Calculated properties

r²SCAN predicts that Ba2 O6 Pd1 Sc1 (No. 225) has an interband ε2 (3 eV) of 3.9 and an interband ε2 (5 eV) of 7.7.
r²SCAN gives beta-SrNH a gap slope with pressure of -44.4 meV/GPa, a calculated gap slope with log volume of 2.34 eV, a calculated least direct gap slope with log volume of 4.89 eV and a hydrostatic bulk modulus of 52.7 GPa.